Crystal; Symmetry; Functional; Remark; Energy of formation [eV per atom]
Mg3Ti4Al; P4/mmm; MACE-MPA-0 (machine-learned potential); doubtful: it relaxed to a cell whose proportions differ from the given one's by over 8%; 0.13